{"compound": "TaIrS4", "space_group": "Pmn21, no. 31", "method": "r2SCAN+rVV10", "cohesive energy with SOC [eV/atom]": 5.42}
{"compound": "Cu2ZnSnTe3Se", "space_group": "Cm, no. 8", "method": "r2SCAN+rVV10", "calculated Eg (with SOC) [eV]": 0.00}
{"compound": "BeZnGe2As4", "space_group": "I-4", "system": "Li on Zn's site, in the growth that favours it most", "method": "r2SCAN with HSE06 band edges", "formation energy in the 0 charge state with the Fermi level at the valence band maximum [eV]": 0.94, "formation energy in the -1 charge state with the Fermi level at the valence band maximum [eV]": 0.96}
{"compound": "CdAl4As4Se", "space_group": "R3m, no. 160", "system": "Mg_Al center, at (0, 0, 0.59), Wyckoff 3a", "method": "HSE06 hybrid DFT", "remark": "further charges may be stable", "trap level Et − Ev (0/−) [eV]": 0.09, "trap depth Ec − Et (0/−) [eV]": 2.15}
{"compound": "Sc2Se3", "space_group": "Fddd, no. 70", "system": "(010) facet, Sc2Se3-terminated, with Sc2Se3 beneath", "method": "r2SCAN meta-GGA", "surface energy [J/m²]": 0.48}
{"compound": "ordered In0.25Al0.75N", "space_group": "Cm, no. 8", "method": "r2SCAN with HSE06 band edges", "p-type Fermi-level pinning energy relative to the valence band maximum [eV]": 0.32, "n-type doping limit (E_CBM − EF) [eV]": -0.34}
{"compound": "aktashite (Cu6Hg3As4S12)", "system": "La_Hg center", "method": "r2SCAN with HSE06 band edges", "trap level Et − Ev (+/−) [eV]": 1.01, "trap depth Ec − Et (+/−) [eV]": 0.24}
{"compound": "Y2Ir2O7", "space_group": "Fd-3m, no. 227", "system": "(111) facet, terminated by 3 O, with O beneath", "method": "r2SCAN meta-GGA", "WF [eV]": 5.48}
{"compound": "ScCrN2", "space_group": "R-3m", "system": "(10-14) surface, ending in ScCrN2 over ScCrN2, from the bulk band edges", "method": "r2SCAN meta-GGA", "valence band maximum below the vacuum level [eV]": 3.69}
{"compound": "Ca5GeSe6", "space_group": "C2/m", "system": "(131) surface, ending in Ca5GeSe6 over Ca5GeSe6, from the bulk band edges", "method": "HSE06 hybrid DFT", "valence band maximum below the vacuum level [eV]": 5.03}
{"compound": "MgZn2F6", "space_group": "P42/mnm, no. 136", "system": "(001) facet, ZnF2-terminated, with MgF2 beneath, from the bulk band edges", "method": "r2SCAN meta-GGA", "conduction band minimum below the vacuum level [eV]": 2.53}
{"compound": "Ca3N2", "space_group": "Ia-3", "system": "(111) surface, ending in 3 Ca over 3 Ca and 3 Ca", "method": "r2SCAN meta-GGA", "empty surface state depth below EC [eV]": 0.86, "azimuthally averaged tensile surface stress [N/m]": 1.3}
{"compound": "tetragonal zircon BiVO4", "system": "Vac_V^0 center, in the vanadium-rich limit", "method": "r2SCAN meta-GGA", "E_f [eV]": 11.65}
{"compound": "BaCu2GeS4", "space_group": "P3121", "system": "Ba vacancy, in the growth that favours it most", "method": "r2SCAN with HSE06 band edges", "remark": "further charges may be stable", "formation energy in the -2 charge state with the Fermi level at the valence band maximum [eV]": 3.45}
{"compound": "tetragonal rutile SnO2", "system": "nearest-neighbor Zn_Sn–Ta_Sn pair", "method": "HSE06 hybrid DFT", "total magnetic moment in charge state +1 [μ_B]": 2, "total magnetic moment in charge state 0 [μ_B]": 1, "total magnetic moment in charge state -1 [μ_B]": 0}
{"compound": "YRu3B2", "space_group": "P6/mmm, no. 191", "system": "(10-10) facet, YRu-terminated, with B beneath", "method": "r2SCAN meta-GGA", "WF [eV]": 3.85}
{"compound": "NdNi2In", "space_group": "Pmma, no. 51", "system": "(100) facet, NdNiIn-terminated, with Ni beneath", "method": "r2SCAN meta-GGA", "WF [eV]": 3.37}
{"compound": "BaGe2", "space_group": "Pnma, no. 62", "system": "(001) facet, Ba-terminated, with 2 Ge beneath, from the bulk band edges", "method": "HSE06 hybrid DFT", "conduction band minimum below the vacuum level [eV]": 2.08}
{"compound": "Zr2Co12P7", "space_group": "P-6, no. 174", "system": "(11-20) facet, terminated by Zr (out of Zr2P), with CoP and P beneath and, on the other side, Co-terminated, with ZrP (out of Zr2P), Co, CoP and CoP beneath", "method": "r2SCAN meta-GGA", "average surface energy of the two slab faces [J/m²]": 2.32, "isotropic part of the mean tensile surface stress [N/m]": 0.1}
{"compound": "Y3HfN4", "space_group": "Cmmm, no. 65", "system": "(010) facet, YHfN2-terminated, with N beneath", "method": "r2SCAN meta-GGA", "WF [eV]": 1.95}
{"compound": "Bi2Te3", "space_group": "C2/m, no. 12", "system": "Pb_Bi center, atomic position 4i: 0.23, 0, 0.69", "method": "DD-RSH-CAM", "trap level Et − Ev (+/−) [eV]": 0.29, "trap depth Ec − Et (+/−) [eV]": 0.12}
{"compound": "Ba4Hf3O10", "space_group": "I4/mmm, no. 139", "system": "(100) facet, Ba4Hf3O10-terminated, with Ba4Hf3O10 beneath", "method": "r2SCAN meta-GGA", "surface energy [J/m²]": 1.14}
{"compound": "Y5Mo2O12", "space_group": "C2, no. 5", "system": "Y vacancy hopping, ion charge: 3, path: the easiest", "method": "HSE06 on a learned potential's paths", "migration barrier [eV]": 2.73}
{"compound": "cubic Y2O3", "space_group": "Ia-3", "system": "vacancy of O next to a vacancy of Y", "method": "HSE06 hybrid DFT", "total magnetic moment in charge state -1 [μ_B]": 0, "total magnetic moment in charge state -2 [μ_B]": 1, "total magnetic moment in charge state -3 [μ_B]": 0}